Calculations on tetragonal LaBiOS2 with rev-vdW-DF2 yield a formation energy of -1.9 eV/atom.
Calculations on IrBe15Sn16As32 (P1) with DFT-r2SCAN yield a formation energy of -0.2 eV/atom.
Calculations on the (110) surface of CuBe4Al (F-43m) with DFT-r2SCAN yield a surface energy σ of 1.8 J/m^2.
With DFT-r2SCAN, we obtain for chalcopyrite CdSnSb2 an elastic shear modulus of 20 GPa and a Young's modulus (Y) of 52 GPa.
Calculations on Li12AuPa3Se16 (C2, #5) with r²SCANh yield a formation energy of -1.3 eV/atom.
With DFT-r2SCAN, we obtain for LaGaSe2 (Pm, #6) an elastic shear modulus of 38 GPa and a Young's modulus (Y) of 95 GPa.
With r²SCAN+U, we obtain for HfV2O6 (Pbcn) a calculated E_g^dir of 0.71 eV and a calculated band gap including spin-orbit coupling of 0.71 eV.
With the study of a defect (r²SCAN, against HSE06's band edges), we obtain for Ga at the Cd position in Cd3BeS4 (I-42m, #121) a defect formation energy for a midgap Fermi level, minimized over the allowed atomic chemical potentials of -0.39 eV and an E_form (lowest-energy defect site, midgap E_F, growth conditions favouring the defect) of -0.39 eV.
Calculations on the (100) surface of K3BiO3 (I-43m) with HSE06, as a correction to r²SCAN+rVV10 yield a HSE06 depth of the valence band maximum below the vacuum level of 4.23 eV and an electron affinity (EA) from the HSE06 hybrid functional of 0.16 eV.
Calculations on the (114) surface of Au7CdAl2 (I4/mmm) with DFT-r2SCAN yield a surface energy σ of 0.9 J/m^2.
Calculations on Bi3SbSe6 (Cm) with r²SCAN+rVV10 yield a bulk modulus B_0 of 33 GPa.
Calculations on a Zn interstitial in ZnInGeAs3 (Cm, #8) with a hydrogen-like model (on r²SCAN+rVV10's band mass) (remark: a hydrogen-like estimate) yield an E_C − E_D (HSE06) of 0.00 eV and a deepest defect level from the nearest band edge (HSE06) of 0.02 eV.
Calculations on the (010) face of Zn8CrTa15N32 (P1, #1) with DFT-r2SCAN (remark: may be polar) yield a surface energy σ of 1.6 J/m^2.
With RPBE, we obtain for the (110) surface of WSi (P4/nmm) (slab: large) an E_ads(H) from RPBE of -0.29 eV, an OH adsorption energy (RPBE) of -0.569 eV and a difference in adsorption energy (H minus OH) calculated with the RPBE functional of 0.28 eV.
With band alignment in G0W0 (on r²SCAN's bands), we obtain for the (110) face of Ac3AlS6 (Cmc21, #36) (remark: about 0.5 eV less on a face of like energy) a G₀W₀ ionization energy (IE) of the lowest-energy facet of 6.52 eV and an electron affinity from one-shot GW of 2.62 eV.
With DFT-r2SCAN, we obtain for HfIrZn (Pnma, #62) a signed spin polarisation of the current (majority +, minority −) of 0.00 %, a minimum directional plasma frequency of 2.28 eV, a free-carrier plasma frequency along the direction where it is highest of 5.01 eV, a ρλ product of 19.3 10⁻¹⁶ Ω m², a best-axis ρλ product of 10.8 10⁻¹⁶ Ω m² and a ρ × λ (worst-case axis) of 45.5 10⁻¹⁶ Ω m².
Calculations on the (11-20) face of Co2Ga3 (P-3m1, #164) with DFT-r2SCAN yield a surface energy σ of 1.4 J/m^2.
With DFT-r2SCAN, we obtain for NaTbP2S6 (P-1, #2) an interband spacing to the next-higher band at the electron band edge of 0.60 eV, a smallest energy separation to the next band among states near the valence band maximum of 0.06 eV, a lowest hole effective mass in any crystal direction of 1.06 m_0, an effective hole mass m_h* along the direction of largest mass of 9.58 m_0, an energy separation between the VBM and the opposite-spin valence band edge of 0.00 eV and an energy separation between the highest and second-highest valence bands at the VBM k-point of 0.52 eV.
With DFT-HSE06, we obtain for Zn2Ta2VO8 (C2/c) a net spin moment of 0.0 μ_B/atom.
With DFT-r2SCAN, we obtain for Tb5Zn4Tl (R-3m, #166) a volume of 24 A^3/atom.
Calculations on rocksalt barium telluride with QSGW yield an E_g^dir (QSGW) of 3.93 eV.
Calculations on Ga2(SO4)(TeO3)(OH)2 (P21/m, #11) with r²SCAN+D4 yield a formation energy of -1.6 eV/atom.
With DFT-r2SCAN, we obtain for LuIr7 (Fm-3m) a bulk modulus B_0 of 310 GPa.
With DFT-r2SCAN, we obtain for SrNi2Ga2 (I4/mmm) an elastic shear modulus of 19 GPa and a Young's modulus (Y) of 51 GPa.
With the study of adsorption in HSE06 (starting from r²SCAN's structures), we obtain for the (0001) surface of A-type Pr2O3 (P-3m1) (slab: large) a HSE06 adsorption energy of H of 1.417 eV.
Calculations on NbBr4Cl (P-1, #2) with r²SCAN+rVV10 yield a formation energy of -1.1 eV/atom.
With r²SCAN+rVV10, we obtain for Tl3Ca4O9 (C2/m, #12) a bulk modulus B_0 of 117 GPa.
Calculations on Zn3In2S6 (P3m1, #156) with an optimally tuned hybrid (PBE-based) yield a short-range HFX fraction α_SR (tuned) of 30.4 % and a spread of the Wannier function used for tuning of 2.70 Å².
Calculations on LiBiSi2O6 (C2/c, #15) with DFT-r2SCAN yield a formation energy of -2.5 eV/atom.
Calculations on the (100) face of Fe3Sn7 (Im-3m, #229) with RPBE (remark: relaxed again into space group I4/mmm) yield an E_ads(O) from RPBE of 0.71 eV, an E_ads(C) from RPBE of 3.13 eV and a carbon adsorption energy minus oxygen adsorption energy calculated with the RPBE functional of 2.42 eV.
Calculations on a dilute solid solution of aluminum in Ru7B3 (P63mc, #186) with DFT-r2SCAN yield a ΔH_sol(Al) of -1.27 eV, an Al dissolution enthalpy under solute-saturated conditions of 0.18 eV and a relaxation volume of the Al solute of -0.8 Å^3.
Calculations on zirconium oxide phosphate (Cmce, #64) with DFT-r2SCAN yield a net spin moment of 0.0 μ_B/atom.